DFT results

| Crystal | Space group | Case | Functional | Result |
|---|---|---|---|---|
| Hf₂Mo₂CN₂ | Imm2 | - | r2SCAN | lowest zone-center optical phonon frequency (negative if imaginary) 59.50 1/cm |
| CaMoAsO₆ | P312 | in the unit cell of BaMoAsO₆ | r2SCAN | lowest zone-center optical phonon frequency (negative if imaginary) -51.90 1/cm |
| Ti₃Zn₂Ga | P4/mmm | - | AM05 | atomic volume 14.9 Å3/atom |
| Au₂Cu₂TiS₄ | I4̄2m | - | r2SCAN | atomic volume 19.4 Å3/atom |